Within r2SCAN+rVV10 with HSE06 band edges, Fm-3m CaF2(111) on Cm ScAl3N4(010) [wurtzite (11-20)] is found to have a valence band offset Ev(CaF2) − Ev(ScAl3N4) of -4.38 eV and a conduction band offset Ec(CaF2) − Ec(ScAl3N4) of 0.0737 eV. a rutile-type ruthenium dioxide (101)/hexagonal Ta2GaC (0001) junction was studied in r2SCAN+rVV10, where its work per unit area to separate the interface into two free surfaces equals 5.35 J m-2, its minimum distance across the interface d_min equals 2.00 angstrom and its ΔΦ (RuO2 relative to Ta2GaC) equals 0.227 eV. Within HSE06 + spin-orbit coupling, Ge0.9375Sn0.0625/Ge on Si0.25Ge0.75(001) is found to have a conduction band offset Ec(Ge) − Ec(Ge0.9375Sn0.0625) of 0.0569 eV, a valence band offset Ev(Ge0.9375Sn0.0625) − Ev(Ge) of 0.126 eV, a calculated energy gap of Ge0.9375Sn0.0625 of 0.521 eV and a calculated energy gap of Ge of 0.704 eV. a cubic vanadium nitride (100)/rhombohedral nickel subsulfide (10-11) junction was studied in r2SCAN+rVV10, where its work per unit area to separate the interface into two free surfaces equals 1.29 J m-2, its minimum distance across the interface d_min equals 2.05 angstrom and its ΔΦ (VN relative to Ni3S2) equals -0.811 eV.